Simulation summary

## Mg2SnCdS4 (space group C2/m)
PBEsol results
mean distance from the S site to its 6 nearest neighbours: 2.702 Å

## Sr2ZrO2Se2 (space group I4/mmm)
SevenNet-0 (machine-learned potential) results
bulk modulus: 66 GPa

## CuSiP2 (space group I-42d), -1.2% uniaxial strain along [100]
r²SCAN results
density of states within about 0.2 eV of the Fermi level: 0.535 states/eV per atom
energy relative to the unstrained cell: -0.054 meV/atom
uniaxial stress, positive in tension: 0.019 GPa

## Mo7Co6 (space group R-3m), +3% uniaxial strain along [1-100]
PBEsol results
volume: 12.9 Å³/atom